Computed values

[DFT (PBEsol)] Sn₃TeSSe₄, 2D sheet (remark: doubtful: it includes the strain energy of another functional's geometry): ΔE_mix vs. isostructural 2D Sn₃S₂Se₄ and 2D Sn₃Te₂Se₄ = 12.78 meV/atom